Calculated properties

| Formula | Case | Method | Remark | Passivation reaction energy (exothermic negative), chemical potentials from N₂ and H₂ molecules, Fermi level at midgap of amorphous InGaZnO₄ [eV] | Passivation reaction energy using NH₃ as the source and giving off H₂ (negative for exothermic), with E_F at mid-gap of amorphous InGaZnO₄ [eV] |
|---|---|---|---|---|---|
| an O vacancy with added NH near the interface of amorphous SiO2 on amorphous InGaZnO4 | 6.4 Å into the amorphous InGaZnO4 from interface 1 | HISS | one site in one model; a nearby site is lower; a lower state of another sort isn't counted; a lower structure may be missing; the passivant doesn't stay bonded at the defect; includes a wider rearrangement of the stack; an unsure charge correction; not checked against measurements | -0.31 | 0.92 |